Computed values

compound, space group, system, functional, remark, A_iso(¹⁸³W) [MHz]
HfZrO4, Pc, "La on Zr's site next to W on Hf's site, polar orthorhombic phase, Hf and Zr in alternate (001) planes, charge -2, spin 3/2, about C1 symmetry, nucleus: W with 6 O at 2.05 to 2.21 Å, part of the defect and with the most spin", DD-PBE0 on HSE06 geometries, "transition-metal guests' couplings missed their lab check; much of the isotropic part may be the PAW potential's error; the PAW potential made test molecules' isotropic parts too large; the orbital term is left out, and may be large; the isotropic part lacks core polarization", -128
zinc-blende GaAs, F-43m, "interstitial W, charge +2, spin 1, about C3v symmetry, nucleus: W with 4 Ga at 2.56 to 2.69 Å and 6 As at 2.78 to 2.85 Å, part of the defect and with the most spin", DD-PBE0 on HSE06 geometries, "transition-metal guests' couplings missed their lab check; much of the isotropic part may be the PAW potential's error; the PAW potential made test molecules' isotropic parts too large; the orbital term is left out, and may be large; the isotropic part lacks core polarization", -65.6
rutile stannic oxide, No. 136, "W_Sn defect, charge +1, spin 1/2, about D2h symmetry, nucleus: W with 6 O at 1.95 to 1.99 Å, part of the defect and with the most spin", HSE, "transition-metal guests' couplings missed their lab check; sensitive to the k-mesh; much of the isotropic part may be the PAW potential's error; the PAW potential made test molecules' isotropic parts too large; the orbital term is left out, and may be large; the isotropic part lacks core polarization; in a test radical the isotropic part was over 25% off the all-electron value", -98.3
HfO2 (hafnia), No. 29, "W_Hf defect, charge +1, spin 1/2, about C1 symmetry, nucleus: W with 7 O at 1.93 to 2.20 Å, part of the defect and with the most spin", HSE, "transition-metal guests' couplings missed their lab check; much of the isotropic part may be the PAW potential's error; the PAW potential made test molecules' isotropic parts too large; the electron may be partly the host's own; the orbital term is left out, and may be large; the isotropic part lacks core polarization; in a test radical the isotropic part was over 25% off the all-electron value", -177